Calculated properties

When the Ge$_{4}$As$_{2}$Te$_{7}$(0001) surface (R$\bar{3}$m, rhombohedral) is calculated with r²SCAN+rVV10, the γ$_{surf}$ is 0.17 J/m^2.
We ran r²SCAN+rVV10 on the Ag$_{2}$CdSiTeSe$_{3}$(110) surface (Cm, monoclinic) and found that its γ$_{surf}$ is 0.46 J/m^2.
We ran r²SCAN on the (331) surface of Ga8SbAs7 (F-43m) (remark: may be polar) and found that its γ$_{surf}$ is 0.85 J/m^2.
When the (33-1) surface of Hg2ZnSe3 (Cc) is calculated with r²SCAN+rVV10, the γ$_{surf}$ is 0.38 J/m^2.
When the TiMoAl$_{2}$(213) surface (I4/mmm, tetragonal) is calculated with r²SCAN, the γ$_{surf}$ is 2.01 J/m^2.
When the Ca$_{2}$Ga$_{2}$O$_{5}$(010) surface (Ima2, orthorhombic) is calculated with r²SCAN, the γ$_{surf}$ is 1.26 J/m^2.
We ran r²SCAN on the (130) surface of Ca2Ag2InV3O12 (Cc) (remark: perhaps lowered by a distortion) and found that its γ$_{surf}$ is 0.76 J/m^2.
We ran r²SCAN on the (-111) surface of Na2CaMo6Se8 (P1) and found that its γ$_{surf}$ is 0.43 J/m^2.
We ran r²SCAN on the CsLi$_{5}$Nb$_{6}$O$_{12}$(0001) surface (P$\bar{3}$, trigonal) and found that its γ$_{surf}$ is 0.26 J/m^2.
We ran r²SCAN on the RhIrCu$_{2}$(001) surface (P4mm, tetragonal) and found that its γ$_{surf}$ is 1.77 J/m^2.
When the (110) surface of CaGdPt2 (P4/mmm) is calculated with r²SCAN, the γ$_{surf}$ is 0.98 J/m^2.
We ran r²SCAN on a (010)-oriented surface of Co$_{3}$B (tricobalt boride) (Pnma, orthorhombic) and found that its γ$_{surf}$ is 2.85 J/m^2.
We ran r²SCAN+rVV10 on the Pt$_{9}$Ge$_{2}$As$_{6}$(111) surface (Fm$\bar{3}$m, cubic) and found that its γ$_{surf}$ is 1.03 J/m^2.
We ran r²SCAN+rVV10 on the (201) surface of TaOBr3 (C2/m) and found that its γ$_{surf}$ is 0.15 J/m^2.
When the CsLiCu$_{2}$Si$_{4}$O$_{12}$(001) surface (C2/m, monoclinic) is calculated with r²SCAN+U (remark: may be polar), the γ$_{surf}$ is 0.72 J/m^2.
When the Sc$_{5}$Hf$_{2}$Ta$_{3}$Os$_{10}$(107) surface (I4/mmm, tetragonal) is calculated with PBEsol, the γ$_{surf}$ is 3.13 J/m^2.